First-principles data

NbN (Pm-3m) (on the lattice of NbO) was studied in LDA (remark: without LO-TO splitting), where its highest Γ-point phonon frequency equals 567 cm-1. GaAl3P2Sb2 (P-4m2) was studied in rev-vdW-DF2, where its cell volume per atom equals 25.1 Å3/atom.